First-principles data

In2GaAlAs4 in P3m1 by PBEsol → shear modulus (Hill average) 30.66 GPa, Young's modulus (Hill average) 78.84 GPa, elastic constant C11 104.7 GPa, elastic constant C12 44.08 GPa, elastic constant C13 31.92 GPa, elastic constant C33 127.3 GPa
CaZnSi in P63/mmc, (0001) biaxial strain, ε = -2.25% by r2SCAN → volume 21 Å³/atom
RbMgP in P4/nmm by PET-OMAD-S (machine-learned potential) → shear modulus (Hill average) 18.53 GPa, Young's modulus (Hill average) 45.33 GPa, elastic constant C11 67.13 GPa, elastic constant C12 9.87 GPa, elastic constant C13 15.56 GPa, elastic constant C33 36.50 GPa
Ti2Cu3 in I4/mmm, [001], [100] shear strain component = +0.75% by HSE06 → density of states within about 0.2 eV of the Fermi level 0.407 states/eV per atom, spin polarisation near the Fermi level -13.77 %, largest spin moment on one atom 0.615 μB
Ca2Ni4AgSn3 in P-4m2 by PET-OMat-S (machine-learned potential) (remark: without LO-TO splitting) → top optical phonon 230 cm-1
Ag4Bi3SbO4S4 in I4mm by PBEsol → volume 17 Å³/atom
C6H6N2O2Te in P-1, (001) biaxial strain, ε = +1% by r²SCAN+D3(BJ) → lattice constant a 4.942 Å, lattice constant b 6.232 Å, lattice constant c 12.96 Å, density 2.254 g/cm³, mean distance to the nearest neighbour 1.184 Å, shortest distance from O to its first shell of neighbours 0.991 Å
Ti6NbAl5 in P2/m, [100], [010] shear strain component = +4.5% by TM → density of states within about 0.4 eV of the Fermi level 0.831 states/eV per atom